Computed values

Zr₃Ru₂ [#123] / r2SCAN meta-GGA / bulk modulus: 157 GPa
Ca₆AgIn₅ [#10] / r2SCAN meta-GGA / mean Bader charge (Ca): 1.31 e / mean Bader charge (Ag): -1.27 e / mean Bader charge (In): -1.32 e